DFT results

* V2MnO4 in Fd-3m, cubic: r²SCAN E_f -2.5 eV/atom
* Sn2Te2Se in R-3m: HSE calculated bandgap 0.0 eV
* Zr6F in R-3, rhombohedral, no spin: r²SCAN mass density 6.44 g/cm3, energy of cohesion 5.61 eV/atom, density of states at the Fermi level 1.085 per eV per atom
* Ti2Co12P7 in P-6: r²SCAN mean atomic volume 11 Å^3/atom